Simulation summary

We ran PBE0-D3(BJ) on the gas-phase reaction B(OEt)3 → BH(OEt)2 + MeCHO (remark: not checked against measurements) and found that its ΔH(298 K) of reaction is 189.9 kJ/mol and its reaction entropy change at 298 K, 1 bar is 195 J/(mol K).
We ran PBE0-D3(BJ) on the gas-phase reaction cyclo[C(CH3)CH2CH2CH2CH] → cyclo[C(CH3)CH2CH2CHCH] + H (remark: not checked against measurements) and found that its enthalpy change for the reaction at 298 K is 331.1 kJ/mol and its ΔS at 298 K and 1 bar is 118 J/(mol K).
We ran CCSD(T)//PBE0-D3(BJ) on the gas-phase reaction Ru(Me-amd)2(CO)2 → RuH(Me-amd)(CO)2 + CH3NC(CH3)NCH2 (Me-amd: N,N'-dimethylacetamidinate) (remark: not checked against measurements) and found that its enthalpy change for the reaction at 298 K is 190.6 kJ/mol.
We ran ωB97M(2)//PBE0-D3(BJ) on the gas-phase reaction Bi(NEtMe)3 → BiH(NEtMe)2 + MeN=CHMe (remark: not checked against measurements) and found that its ΔH(298 K) of reaction is 84.0 kJ/mol.
We ran ωB97M-V//PBE0-D3(BJ) on the gas-phase reaction SiI4 + H2O → SiI3(OH) + HI and found that its ΔH(298 K) of reaction is -26.9 kJ/mol, its Gibbs energy change on reaction at 298 K and 1 bar is -34 kJ/mol, its Gibbs energy change on reaction at 500 K and 1 bar is -41 kJ/mol and its Gibbs energy change on reaction at 700 K and 1 bar is -48 kJ/mol.
When the gas-phase reaction Mo(acac)3 → Mo(acac)2 + acac (acac: acetylacetonate) is calculated with rev-vdW-DF2//PBE0-D3(BJ) (remark: not checked against measurements), the enthalpy change for the reaction at 298 K is 415.0 kJ/mol.
When the gas-phase reaction Zn(C2H5)(hfac) → Zn(C2H5) + hfac (hfac: hexafluoroacetylacetonate) is calculated with PBE0-D3(BJ) (remark: not checked against measurements), the enthalpy change for the reaction at 298 K is 419.0 kJ/mol and the ΔS at 298 K and 1 bar is 200 J/(mol K).
When the gas-phase formation of GeCl3SiCl3 and HCl from GeCl4 and SiHCl3 by silylation is calculated with CCSD(T)//ωB97X-D3(BJ) (remark: not checked against measurements), the molar reaction enthalpy ΔrH at T = 298 K is 46.4 kJ/mol.
When the gas-phase reaction Ru(EtCp)2 + NH3 → Ru(EtCp)(NH2) + EtCpH is calculated with CCSD(T)//PBE0-D3(BJ) (remark: not checked against measurements), the ΔH(298 K) of reaction is 308.0 kJ/mol.
When the gas-phase reaction WCl6 + H2 → WHCl5 + HCl is calculated with ωB97M-V//PBE0-D3(BJ) (remark: not checked against measurements), the ΔH(298 K) of reaction is 54.2 kJ/mol, the Gibbs energy change on reaction at 298 K and 1 bar is 37 kJ/mol, the Gibbs energy change on reaction at 500 K and 1 bar is 25 kJ/mol and the Gibbs energy change on reaction at 700 K and 1 bar is 15 kJ/mol.
We ran PW6B95-D3(BJ)//ωB97X-D3(BJ) on the gas-phase oxidative addition Ir(EtCp) + Si2H6 → Ir(EtCp)(SiH3)2 (remark: the same calculation in ωB97M-V missed its lab check on transition metals' reaction enthalpies; strong spin-orbit coupling is left out) and found that its molar reaction enthalpy ΔrH at T = 298 K is -354.3 kJ/mol.
We ran CCSD(T)//PBE0-D3(BJ) on the gas-phase reaction ZnH2 → Zn + H2 (remark: not checked against measurements) and found that its ΔH(298 K) of reaction is -8.4 kJ/mol.
When the gas-phase reaction BHCl2 → BHCl + Cl is calculated with rev-vdW-DF2//PBE0-D3(BJ) (remark: not checked against measurements), the enthalpy change for the reaction at 298 K is 504.2 kJ/mol.
When the gas-phase reaction NbI5 + H2O → NbI4(OH) + HI is calculated with ωB97M-V//PBE0-D3(BJ) (remark: not checked against measurements), the ΔH(298 K) of reaction is -15.3 kJ/mol, the Gibbs energy change on reaction at 298 K and 1 bar is -20 kJ/mol, the Gibbs energy change on reaction at 500 K and 1 bar is -24 kJ/mol and the Gibbs energy change on reaction at 700 K and 1 bar is -29 kJ/mol.
When the gas-phase reaction TeH(iPr) → Te + C3H8 is calculated with ωB97M-V//PBE0-D3(BJ) (remark: not checked against measurements; spin-orbit coupling is treated only roughly), the ΔH(298 K) of reaction is 65.2 kJ/mol, the Gibbs energy change on reaction at 298 K and 1 bar is 33 kJ/mol, the Gibbs energy change on reaction at 500 K and 1 bar is 12 kJ/mol and the Gibbs energy change on reaction at 700 K and 1 bar is -9 kJ/mol.
When the gas-phase reaction NHCHCHNH → NHCHCNH + H is calculated with PBE0-D3(BJ) (remark: not checked against measurements), the enthalpy change for the reaction at 298 K is 373.1 kJ/mol and the ΔS at 298 K and 1 bar is 133 J/(mol K).